Simulation summary

We ran PBEsol ΔSCF on HSE06 geometries on a Si atom (bonded to 3 C at 1.86 to 1.97 Å; 1.9 Å from the defect's centre; 6.4 Å into the 4H-SiC from the interface at the C face (000-1) of 4H-SiC) at a C vacancy (charge 0; 6.4 Å into the 4H-SiC from the interface at the Si face (0001) of 4H-SiC) in a stack of 4H-SiC slab with SiO₂-covered polar surfaces (remark: atoms' shifts narrowly missed their lab check; one small model of the interface; the frozen core made Si's shifts 12% too large in test molecules) and found that its core-level Si 2p binding-energy shift (relative to the mean line inside the 4H-SiC without the defect) is -0.40 eV, its initial-state part of the Si 2p shift (relative to the mean line inside the 4H-SiC without the defect) is 0.10 eV and its final-state (screening) part of the Si 2p shift (relative to the mean line inside the 4H-SiC without the defect) is -0.50 eV.